Simulation summary

According to LAK, PtCu<sub>2</sub>Al intermetallic (P4/mmm, #123) (remark: doubtful: it includes the strain energy of another functional's geometry) has a formation energy of -0.48 eV/atom.
According to PET-OMat-S (machine-learned potential), lanthanum platinum germanide (LaPt<sub>3</sub>Ge) (P4mm, #99) has a formation energy of -0.95 eV/atom.
At the DFT (r2SCAN) level, Cu<sub>2</sub>AuIn<sub>4</sub> intermetallic (C2/m, #12) shows a formation energy of -0.12 eV/atom.
According to DFT (r2SCAN), ScTaPt<sub>4</sub>Ga<sub>2</sub> intermetallic (P-6m2, #187) has a formation energy of -0.91 eV/atom.
At the optPBE-vdW level, lead arsenide (PbAs) (C2/m, #12) shows a formation energy of 0.03 eV/atom.
At the RPA@r2SCAN level, cubic BaO<sub>3</sub>Pb shows a formation energy of -1.90 eV/atom.
According to optB88-vdW, TiNb3SSe7 (P3m1) has a formation energy of -0.97 eV/atom.
At the DFT (LDA) level, Pt<sub>2</sub>Ni<sub>3</sub>AgAl<sub>6</sub> intermetallic (Amm2, #38) (remark: doubtful: it includes the strain energy of another functional's geometry) shows a formation energy of -0.69 eV/atom.
According to DFT (r2SCAN), tantalum carbide (Ta<sub>4</sub>C<sub>5</sub>) (I4/m, #87) has a formation energy of -0.27 eV/atom.
According to DFT-PBEsol, indium tin phosphide (In<sub>2</sub>SnP) (P6<sub>3</sub>/mmc, #194) has a formation energy of -0.01 eV/atom.
According to DFT-PBEsol, CsBaP (F-43m) has a formation energy of -0.56 eV/atom.
According to vdW-DF2, ruthenium cobalt nickel silicide (RuCoNi<sub>2</sub>Si<sub>8</sub>) (R-3m, #166) (remark: doubtful: it includes the strain energy of another functional's geometry) has a formation energy of 0.00 eV/atom.
At the vdW-DF-cx level, PdCuAuIn intermetallic (Pmmm, #47) shows a formation energy of -0.24 eV/atom.
According to MACE-MPA-0 (machine-learned potential), FeNiCo16 (C2/m) has a formation energy of 0.01 eV/atom.
According to DFT-PBEsol, TiWMn<sub>4</sub> intermetallic (F-43m, #216) has a formation energy of -0.20 eV/atom.
At the PET-OMAD-S (machine-learned potential) level, BePb<sub>2</sub>SSe<sub>2</sub> (I4mm, #107) shows a formation energy of -0.38 eV/atom.
According to TM, TaNb<sub>5</sub>Co<sub>4</sub>Ni<sub>2</sub> intermetallic (Imm2, #44) (remark: doubtful: it includes the strain energy of another functional's geometry) has a formation energy of -0.11 eV/atom.
According to hybrid DFT (HSE06), manganese vanadium aluminum sulfide (Mn<sub>2</sub>V<sub>3</sub>AlS<sub>8</sub>) (R-3m, #166) has a formation energy of -1.33 eV/atom.
At the r2SCAN+D3(BJ)-ATM level, silver aluminum gallium oxide (Ag<sub>2</sub>AlGaO<sub>4</sub>) (R-3m, #166) shows a formation energy of -1.81 eV/atom.
At the SG4 level, CaCdSn intermetallic (P6<sub>3</sub>/mmc, #194) shows a formation energy of -0.51 eV/atom.
At the PET-OMat-S (machine-learned potential) level, TiCo<sub>2</sub>PtAl<sub>2</sub> intermetallic (Amm2, #38) shows a formation energy of -0.68 eV/atom.
According to DFT (LDA), Cu<sub>4</sub>GeSb<sub>3</sub> (Pm-3m, #221) (remark: doubtful: it includes the strain energy of another functional's geometry) has a formation energy of 0.22 eV/atom.
According to DFT (r2SCAN), HfScCu2Si2 (P21/m) has a formation energy of -0.66 eV/atom.
According to RPA@r2SCAN, PtNi2CuGa4 (P4mm) has a formation energy of -0.31 eV/atom.
At the DFT-PBEsol level, HfMoNb intermetallic (P4/nmm, #129) shows a formation energy of -0.05 eV/atom.
At the DFT (LDA) level, PtCu<sub>5</sub>Al intermetallic (R3m, #160) (remark: doubtful: it includes the strain energy of another functional's geometry) shows a formation energy of -0.03 eV/atom.
At the DFT-PBEsol level, potassium nickel rhodium chloride (KNiRhCl<sub>6</sub>) (P-31c, #163) shows a formation energy of -0.98 eV/atom.
In the lab, AgInSe2 (I-42d) shows a formation enthalpy of -241.8 kJ/mol. According to hybrid DFT (HSE06), silver indium selenide (AgInSe<sub>2</sub>) (Amm2, #38) (remark: doubtful: it includes the strain energy of another functional's geometry) has a formation energy of -0.46 eV/atom.
According to DFT (r2SCAN), ZrAuAg (I4mm) has a formation energy of -0.36 eV/atom.
According to DFT (r2SCAN), VNb<sub>5</sub>Sn<sub>2</sub> intermetallic (P-4m2, #115) has a formation energy of -0.18 eV/atom.
At the MS-PBEl level, Cu<sub>3</sub>Ag intermetallic (Pmmn, #59) (remark: doubtful: it includes the strain energy of another functional's geometry) shows a formation energy of 0.09 eV/atom.
According to HSE06+D3(BJ), Nb<sub>2</sub>S<sub>4</sub>Se<sub>2</sub>W (P-6m2, #187) (remark: doubtful: it includes the strain energy of another functional's geometry) has a formation energy of -1.02 eV/atom.